Calculated properties

formula, functional, remark, energy barrier measured from the isolated adsorbed reactants [eV]
reaction CH₂CO* + O* → CHCO* + OH* on the Mo(110) surface, rev-vdW-DF2, this method missed its lab check, 1.46
surface step H₂* + Cl* → HCl* + H* over Al/Ir-terminated IrAl(110), optB88-vdW//rev-vdW-DF2, "the same calculation in rev-vdW-DF2 missed its lab check; only an estimate, as no saddle converged", 1.41
reaction RhCp(CO)2* + H* → Rh(CO)2* + CpH* on Rh(211), r2SCAN+rVV10//rev-vdW-DF2, "the same calculation in rev-vdW-DF2 missed its lab check; a bond is so stretched that an adsorbate may be little more than its pieces; the saddle is only one stage's, and another may be higher; DFT didn't follow the whole path; the slab's lower magnetic state isn't used", 0.92
NH₂ + O → NH + OH reaction with all species adsorbed on Al/Ni-terminated NiAl(110), optB88-vdW//rev-vdW-DF2, the same calculation in rev-vdW-DF2 missed its lab check; a lower minimum lies just before the saddle, 1.13
reaction Ru(CH₃)F₄* + H* → RuF₄* + CH₄* on the Ru(0001) surface, optB88-vdW//rev-vdW-DF2, the same calculation in rev-vdW-DF2 missed its lab check, 1.24
surface reaction HCl* + O* → OH* + Cl* on the Ir(111) surface, optB88-vdW//rev-vdW-DF2, the same calculation in rev-vdW-DF2 missed its lab check, 0.07
MoF₆* + H* → MoF₅* + HF* on Si-terminated tetragonal MoSi₂(112), optB88-vdW//rev-vdW-DF2, "the same calculation in rev-vdW-DF2 missed its lab check; a much lower path may exist; only an estimate, as no saddle converged; further bonds break past the saddle", 2.33
reaction CH₃CH(C)NCHCNCCH₂* + O* → CH₃CH(C)NCHCNCCH* + OH* on the Ni(111) surface, RPBE//rev-vdW-DF2, -, 0.99
reaction CH₃C(CH₂)N* + O* → CH₃C(CH)N* + OH* on the W(110) surface, r2SCAN+rVV10//rev-vdW-DF2, the same calculation in rev-vdW-DF2 missed its lab check, 1.33
Si₂H₆* + Br* -> SiH₃SiH₂* + HBr* step on the Si-terminated TaSi₂(10-12) slab, optB88-vdW//rev-vdW-DF2, the same calculation in rev-vdW-DF2 missed its lab check; an adsorbate has partly split, 1.34
elementary step Ta(CH₃)₃Cl₂* + AlCl₃* → Ta(CH₃)₃Cl* + AlCl₄* on Al-terminated Al₃Ta(110), r2SCAN+rVV10//rev-vdW-DF2, "the same calculation in rev-vdW-DF2 missed its lab check; an adsorbed state has a lower form, perhaps behind a barrier; the barrier may be too low, as DFT didn't follow the whole path", 0.59
the reaction NH3* + Cl* → NH2* + HCl* on Ni/Si-terminated NiSi(010) (axes b < a < c), RPBE//rev-vdW-DF2, a lower minimum lies just before the saddle; the top lies below the separated reactants or products, 1.21
the reaction Ti(Cp)* + H* → Ti* + CpH* on Si-terminated TiSi(210) (axes b < c < a), r2SCAN+rVV10//rev-vdW-DF2, "the same calculation in rev-vdW-DF2 missed its lab check; a lower minimum lies just before the saddle; only an estimate, as no saddle converged", 3.04
NH* + O* → OH* + N* on an Si-terminated CoSi₂(111) slab, rev-vdW-DF2, this method missed its lab check, 0.59
Al(C₂H₅)₂* + ScI₃* → Al(C₂H₅)₂I* + ScI₂* step on the (111) surface of Al₃Sc with mixed Al/Sc termination, r2SCAN+rVV10//rev-vdW-DF2, "the same calculation in rev-vdW-DF2 missed its lab check; a lower path, on which other bonds change too, may exist", 1.28
the reaction Al(C2H5)3Cl* + Ti(CH3)Cl2* → Al(C2H5)2Cl* + Ti(C2H5)(CH3)Cl2* on Al-terminated γ-TiAl(110), optB88-vdW//rev-vdW-DF2, the same calculation in rev-vdW-DF2 missed its lab check, 0.34